First-principles data

[HSE06] YInAl6N8 (Pm), neutral vacant N site (Vac_N) (site 2 of 8), 32-atom cell, from the pure elements (remark: doubtful: it includes the strain energy of another functional's geometry): ΔEf = 5.62 eV
[TM] Sn3Ge7Si2 (C2), neutral vacant Ge site (Vac_Ge) (site 3 of 6), 36-atom cell, from the pure elements (remark: doubtful: it includes the strain energy of another functional's geometry): ΔEf = 2.44 eV
[optPBE-vdW] RhPd14Ag (Amm2), neutral Ag on the Pd site (Ag_Pd) (site 3 of 7), 48-atom cell, from the pure elements (remark: doubtful: it includes the strain energy of another functional's geometry): ΔEf = 0.05 eV
[PBEsol] WPd3Cu2 (110) surface (P4/mmm), 3.9 Å film: work function Φ = 4.94 eV
[r2SCAN] TiRu5Si4 (P4/mmm): volume = 12.8 Å^3/atom
[PBEsol] WCrFeAl (F-43m), Si substitutional on Al (Si_Al), 1 in 8: DOS near EF (about ±0.4 eV) = 0.973 states/eV per atom, degree of spin polarisation around EF = -35.80 %, total spin magnetic moment of the cell = 6.47 μ_B, largest on-site spin moment = 0.546 μ_B
[r²SCAN+SOC] Hf3RhCu2 (P4/mmm): DOS near EF (about ±0.2 eV) = 1.006 states/eV per atom
[AM05] ScHfAl4 (F-43m), neutral Hf vacancy, 48-atom cell: DOS near EF (about ±0.4 eV) = 0.450 states/eV per atom
[r²SCAN+rVV10] GeSb2Te4 (R3m), Ag substituting for Sb (site 2 of 2), 1 in 8: substitution energy E_sub = 0.39 eV
[r2SCAN] Pb6S2Te3Se (Cm): volume = 31.2 Å^3/atom
[LDA] Ni: DOS near EF (about ±0.2 eV) = 1.702 states/eV per atom, Fermi-surface average of vF = 2.779 10⁵ m/s, degree of spin polarisation around EF = -79.38 %, largest on-site spin moment = 0.620 μ_B; vs observed: ordered moment = 0.6 μB (fcc, for Ni, 0 K, neutron diffraction)
[r2SCAN] Y2NiAl8 (P4/mmm), neutral Y vacancy, 33-atom cell, from the pure elements: ΔEf = 2.67 eV
[PBEsol] Ca5Au4Ge (110) surface (P4/mmm), 7.5 Å film: surface energy = 0.72 J m-2
[r2SCAN] hcp Cd, neutral H interstitial (H_i), 36-atom cell, from the pure elements: ΔEf = 1.02 eV
[HSE06] Li2O (311) surface (Fm-3m), 9.7 Å film: computed lowest direct band-gap energy E_dir = 4.098 eV
[optB88-vdW] Hf5Ti2C7 (P-1): DOS near EF (about ±0.4 eV) = 0.152 states/eV per atom